First-principles data

Formula & Space group & Case & Theory & Result \\
\hline
FeMnYSi2 & I-4m2 & (100)-oriented surface, 3.8-Å-thick slab & PBEsol & electronic density of states near the Fermi level (within about 0.2 eV) 0.957 states/eV per atom; near-EF spin polarization -30.60 %; largest single-site spin moment (m_max) 2.975 μ_B \\
Cr2Te2BrI & Pmm2 & two-dimensional crystal, number of layers: 1 & r2SCAN+rVV10 & electronic density of states near the Fermi level (within about 0.2 eV) 0.208 states/eV per atom; near-EF spin polarization 70.38 %; largest single-site spin moment (m_max) 3.319 μ_B \\
GaPd2Ba & R-3m & - & PBEsol & electronic density of states near the Fermi level (within about 0.2 eV) 0.471 states/eV per atom; ⟨vF⟩ 5.099 10⁵ m/s \\
AgPd2Ti2 & P4/mbm & - & OFR2 & electronic density of states near the Fermi level (within about 0.2 eV) 0.868 states/eV per atom \\
Ru2Ag3LiO6 & C2/m & (010)-oriented surface, 4.4-Å-thick slab & PBEsol+SOC & electronic density of states near the Fermi level (within about 0.2 eV) 0.324 states/eV per atom; largest single-site spin moment (m_max) 0.455 μ_B; maximum on-site orbital magnetic moment (absolute value) 0.020 μ_B \\
CuNi2Ru & R3m & (11-20)-oriented surface, 7.7-Å-thick slab & GAM & electronic density of states near the Fermi level (within about 0.2 eV) 1.309 states/eV per atom; near-EF spin polarization -44.35 %; largest single-site spin moment (m_max) 1.602 μ_B \\
ZnHf2C & P6_3/mmc & (10-10)-oriented surface, 14.0-Å-thick slab & PBEsol & electronic density of states near the Fermi level (within about 0.2 eV) 0.636 states/eV per atom \\
Rh3Ti & - & (111) surface slab, ca. 13 Å thick & HSE06 & electronic density of states near the Fermi level (within about 0.2 eV) 0.632 states/eV per atom \\
Fe3AlSi2 & P4/mmm & - & HSE06 & electronic density of states near the Fermi level (within about 0.2 eV) 0.190 states/eV per atom \\
Zn3PtSc3Si2 & P-62m & - & PBEsol & electronic density of states near the Fermi level (within about 0.2 eV) 0.411 states/eV per atom; Hill shear modulus 58.01 GPa; isotropic Young's modulus in the Voigt–Reuss–Hill (VRH) scheme 149.1 GPa; c11 179.7 GPa; c12 51.63 GPa; c13 105.5 GPa \\
Al4GaCu7 & P-1 & (001)-oriented surface, 19.0-Å-thick slab & HISS & electronic density of states near the Fermi level (within about 0.2 eV) 0.235 states/eV per atom \\
NpAsS & P4/nmm & - & PBEsol & electronic density of states near the Fermi level (within about 0.2 eV) 1.800 states/eV per atom; near-EF spin polarization 85.13 %; largest single-site spin moment (m_max) 3.265 μ_B \\